DFT results

[HSE06] AgSn₅ (No. 69), neutral vacant Sn site (Va_Sn) (10-fold site), periodic cell with 24 atoms: density of states within about 0.4 eV of the Fermi energy = 0.416 states/eV per atom
[PBEsol+DMFT] stannite Cu₂SiTe₄Zn (No. 121), Zn-site Ru (Ru_Zn), 1/5 substitution: max. long-lived d moment (PM state) = 1.416 μB, largest instantaneous d-electron local moment = 1.891 μB
[rVV10] MnSe₄Sn (No. 2) (remark: doubtful: it relaxed to a cell whose proportions differ from the given one's by over 8%): volume = 24.0 Å^3/atom
[optB88-vdW] Li₂MgSe₄Si (No. 121): elastic stiffness constant C33 = 46.82 GPa, elastic stiffness constant C44 = 18.58 GPa, Γ-point frequency of the computational cell's topmost phonon branch = 439.5 cm-1, Poisson's ratio from the Hill-averaged bulk and shear moduli = 0.319, speed of sound (longitudinal, polycrystalline) = 4.224 km/s, polycrystalline transverse sound velocity = 2.177 km/s
[HSE06] (100) BaO₃RhSr surface (No. 12), 13.0 Å thick layer: density of states within about 0.2 eV of the Fermi energy = 0.284 states/eV per atom
[r2SCAN] Al₂MgZn₂ (No. 139), Zn-site Ni (Ni_Zn), 1/10 substitution: cell parameter a = 3.855 Å, unit-cell parameter c = 11.64 Å, average distance from the dopant site to its 5 nearest neighbors = 2.395 Å, per-atom volume change ΔV/V0 = -1.235 %
[SG4] InRu₂Sn (No. 123), neutral vacant Sn site (Va_Sn), periodic cell with 32 atoms: density of states within about 0.4 eV of the Fermi energy = 0.951 states/eV per atom
[PBEsol] CCr₃Ge (No. 63), Ge-site Si (Si_Ge), 1/6 substitution: ΔE_sub = -0.58 eV
[r2SCAN] Ni₂P₂Sr (No. 139): volume = 16.8 Å^3/atom
[LDA] (110) D4 silver antimony ditelluride surface, 12.0 Å thick layer: computed band-gap energy = 0.17 eV; vs experimental value: bulk AgSbTe2 (rocksalt, Fm-3m): band gap = 0.01 eV
[HSE06] Ge₅Se₅Sn₃Te₃ (No. 6), neutral vacant Sn site (Va_Sn) (next to 2 Se and 1 Te), 32-atom supercell, elemental reference states (remark: doubtful: it includes the strain energy of another functional's geometry): E_form = 1.79 eV
[rMS-RPBEl] Nb₂Pd₉Y (No. 139), neutral vacant Pd site (Va_Pd) (site 4 of 4), 24-atom supercell, elemental reference states (remark: doubtful: it includes the strain energy of another functional's geometry): E_form = 2.06 eV